{"compound": "Ga6P2AsSb3", "space_group": "P1", "system": "neutral Ga interstitial, 24-atom cell, from the pure elements", "method": "r2SCAN+SOC", "remark": "doubtful: it includes the strain energy of another functional's geometry", "defect formation energy [eV]": 2.1}
{"compound": "Bi2Se2ICl", "space_group": "Pmn21", "method": "r2SCAN", "volume [Å³ per atom]": 34}